HSE06+MBD-FI (on r2SCAN+rVV10's structures) gives β-V2O5 [P21/m] (scheme: MBD-FI, parts: layers) an exfoliation energy in HSE06+MBD-FI of 18.9 meV/Å².

HSE06+MBD-FI (on r2SCAN+rVV10's structures) gives Ge2HSi [P1, triclinic] (scheme: MBD-FI, parts: layers) an exfoliation energy in HSE06+MBD-FI of 14.6 meV/Å².